TbIrIn (P-62m, No. 189) / DFT-r2SCAN / width of the hyperbolic region 0.00 eV / average interband ε₂ between 800 and 2500 nm 44
Zr5ZnSb2 (I4/mcm) / DFT-r2SCAN / width of the hyperbolic region 0.00 eV / average interband ε₂ between 800 and 2500 nm 40
Ga5Sn (Immm, No. 71) / DFT-r2SCAN / width of the hyperbolic region 0.00 eV / average interband ε₂ between 800 and 2500 nm 71
LaGaSn2 (P4/mmm) / DFT-r2SCAN / width of the hyperbolic region 0.00 eV / average interband ε₂ between 800 and 2500 nm 64
ZrTi4Ni2 (Cmmm, No. 65) / DFT-r2SCAN / width of the hyperbolic region 0.00 eV / average interband ε₂ between 800 and 2500 nm 41
Ti3MoAl (Cmcm, No. 63) / DFT-r2SCAN / width of the hyperbolic region 0.00 eV / average interband ε₂ between 800 and 2500 nm 51
ZrIn5 (P4/mmm, No. 123) / DFT-r2SCAN / width of the hyperbolic region 0.00 eV / average interband ε₂ between 800 and 2500 nm 73
Sr3Zn7Al2 (R-3m, No. 166) / DFT-r2SCAN / width of the hyperbolic region 0.00 eV / average interband ε₂ between 800 and 2500 nm 52